Computed values

According to MACE-MPA-0 (machine-learned potential), In4Al3PAs6 [R3m] has an E_form of -0.3 eV atom⁻¹.
According to PBEsol, MgCu2Ga [P4/mmm] (+3.6% shear strain between [100] and [001]) has a wavenumber of the lowest-lying optical phonon at the Brillouin zone centre (negative if imaginary) of 83.45 cm⁻¹.
According to AM05, HgHfF6 [R-3] (remark: doubtful: it relaxed to a cell whose proportions differ from the given one's by over 8%) has an E_form of -3.1 eV atom⁻¹.
At the r²SCAN+D3(BJ) level, BaAgGa3 [I4mm] shows an E_form of -0.4 eV atom⁻¹.
At the r2SCAN level, Ta4AlGe [I422] (remark: without LO-TO splitting) shows a highest Γ-point phonon frequency of 425 cm⁻¹.
According to PBEsol, Ag2SnSb [R3m] (remark: without LO-TO splitting) has a highest Γ-point phonon frequency of 135 cm⁻¹.
According to PBEsol, Li2AgAuZrS4 [I222] has a hole effective mass mh* harmonically averaged over directions of 0.740 m_e, a Voigt–Reuss–Hill shear modulus of 17.34 GPa, a Young's modulus (Voigt–Reuss–Hill average) of 44.70 GPa, a Poisson's ratio from the Hill-averaged bulk and shear moduli of 0.289 and a longitudinal wave velocity of the polycrystalline aggregate of 3.545 km/s.
At the HSE06 level, Ag3Tl2BiO6 [C2/m] (+0.8% biaxial strain in the (100) plane) shows a calculated smallest direct gap of 2.463 eV, an E_strain of 0.716 meV/atom and a direction-averaged in-plane stress σip (positive for tension) of 0.855 GPa.
According to r²SCAN+D3(BJ), InGeS3 [P-31m] has a calculated Eg of 1.3 eV.
According to rVV10, Hf2ZrS3Se3 [P3m1] has an E_form of -1.5 eV atom⁻¹.
According to DD-r²SCANH+SOC, Rb2KAlF6 [P-3m1] has a calculated smallest direct gap of 11.96 eV.
At the HSE06 level, ordered Pd3Te1.5Se0.5 [R3] shows a calculated Eg of 0.0 eV.